Cl atom transfer from adsorbed SiClI to the Si-terminated (112) surface of tetragonal WSi₂, leaving SiI*; rev-vdW-DF2 (remark: not checked against measurements); Δ_rE for separately adsorbed species: -0.32 eV
ZnGaInO₄ (P2/m), Ga-site Co, Ga and Zn ordered in rows, charge +1, spin 3/2, about Cs symmetry, nucleus: Co with 5 O at 1.84 to 1.96 Å, part of the defect and with the most spin; r2SCAN on HSE06 geometries (remark: transition-metal guests' couplings missed their lab check; the ground state is unsure; the orbital term is left out, and may be large; in a test radical the isotropic part was over 25% off the all-electron value); one-third of the trace of the ⁵⁹Co hyperfine tensor: -118 MHz; axial hyperfine interaction constant b for Co-59 (A∥ = a + 2b): 68.9 MHz
amorphous SiBCN with 8% H (modelled as Si28B24N54C8H10), reaction Si-N + H2 → Si-H + H-N of one molecule with one Si-N bond, at one 1.74 Å bond picked as typical, with the attacked Si bonded to 4 N, and the leaving N to 1 B and 2 Si at angles of 116° and 121° to the bond; r2SCAN+rVV10 (remark: the glass is a bond-switching model; this glass's gap and easiest reactions may be those of defects; the attacked bond doesn't fully break); calculated E_g(Γ) at the transition state: 2.71 eV; calculated E_g(Γ) of the product cell: 2.66 eV
hydrogen-passivated Si₀.₅Ge₀.₅(100)-(2×1) surface with a single H on every dimer atom, reaction Si-H* + HfCl4 → Si-Cl* + HfHCl3, 1.22 nm² surface unit cell; rev-vdW-DF2//r2SCAN+rVV10 (remark: r2SCAN+rVV10 missed its lab check on barriers; one random arrangement of the alloy); energy barrier with respect to the adsorbed state: 1.09 eV; transition-state level, with the zero of energy at the separated reactants: 0.64 eV
surface reaction MoOCl₄_ads + Si_ads → MoOCl₃_ads + SiCl_ads on Si-terminated Mo₅Si₃(110); optB88-vdW//rev-vdW-DF2 (remark: the same calculation in rev-vdW-DF2 missed its lab check); activation barrier with respect to the separately adsorbed reactants: 0.88 eV
hydroxylated tetragonal SrTiO3(001), SrO-ended, with 3.3 OH that bridge two Sr and 3.3 lattice OH per nm², etch step *Sr + *OH + HF(g) + NH3(g) → *Sr-F + H2O(g) + NH3(g) (HF turning OH into H2O, with NH3 as the proton's relay, with its F going to Sr), surface unit cell of 1.21 nm²; RPBE//r2SCAN+rVV10 (remark: not checked against measurements; a barrierless path may exist; a higher saddle may lie on the way; the saddle covers only a later part of the step; the saddle may be that of another motion; the surface is metastable, as it has a lower form); barrier height measured from the initial state of the reaction path: -0.06 eV; relative energy of the transition state, with the separated reactants as zero: -0.95 eV; overall energy barrier, desorption included (largest energy rise from any state to any later state): 0.54 eV
single adsorbed ruthenium atom on (0001)-oriented titanium strained 3% in biaxial tension; DFT (PBEsol) (remark: not checked against measurements); lowest hopping diffusion barrier: 0.338 eV; E_a (exchange mechanism, adatom with surface atom): 0.789 eV
Ru(CH2C(CH)CH2) adsorbed on Al-terminated RuAl(100); rev-vdW-DF2; net charge of the adsorbed species by Bader analysis: -3.11 e; adsorption-induced work function change at a coverage of one adsorbate per 1.07 nm²: 0.59 eV; highest harmonic vibrational frequency of the adsorbate: 3029 cm^-1